LaFe2Sn (P63/mmc), on the lattice of LaFe2Ge by MGGAC → total magnetic moment per atom 0.96 Bohr magnetons per atom
Ni2UB2C (I4/mmm) by r2SCAN → atomic volume 10.8 A^3/atom
Hf2Si (I4/mcm) by SevenNet-0 (machine-learned potential) → elastic stiffness coefficient c44 60.63 GPa, VRH Poisson's ratio 0.338, v_L (polycrystal) 4.377 km s⁻¹, shear sound speed (polycrystalline) 2.163 km s⁻¹, Debye temperature from elastic constants 272.0 K
Nb2WO8 (Cm) by r2SCAN → reflectance R at λ = 589 nm 18.24 %, refractive index at 589 nm 2.491, extinction coefficient κ (λ = 589 nm) 0.011, refractive index at 193 nm 1.410, extinction coefficient κ (λ = 193 nm) 1.414
Al2In3As2Sb3 (Cm), -1% (001) biaxial strain by HSE06 → a 14.40 Å, lattice parameter b 4.341 Å, unit cell dimension c 10.78 Å, density 5.141 g/cc, average distance from each atom to its closest neighbor 2.596 Å, shortest As nearest-neighbour distance 2.468 Å
NbTaPbBaO6 (F-43m) by PBEsol → DOS near E_F (about ±0.2 eV) 0.315 states/eV per atom, Hill shear modulus 62.61 GPa, VRH Young's modulus 169.6 GPa, elastic stiffness coefficient c11 364.5 GPa, elastic stiffness coefficient c12 109.4 GPa, elastic stiffness coefficient c44 37.18 GPa
Mg4Zn3O7 (R-3m), R-3m order with 14% unlike pairs by LAK → calculated minimum direct band gap 2.907 eV
InBi2S4I (C2/m), +3% (001) biaxial strain by PET-MAD-S 1.6 (machine-learned potential) → strain-induced change in total energy 11.28 meV atom⁻¹, direction-averaged in-plane stress σ_ip (positive for tension) 2.145 GPa
Gd3In3Si (Imm2) by r2SCAN → atomic volume 26.2 A^3/atom
Sc4SSe5 (C2/m), +2.4% strain along [100], no Poisson relaxation by r2SCAN → average distance from each atom to its closest neighbor 2.649 Å, shortest Sc nearest-neighbour distance 2.586 Å, largest Sc–ligand distance in the first coordination shell 2.868 Å
C7H4Br2O (P2_1), at the lattice parameters of C7H4Cl2O by rVV10 → calculated E_g 2.02 eV
TiKCl3 (P6_3/mmc) by r2SCAN → formation enthalpy -1.93 eV atom⁻¹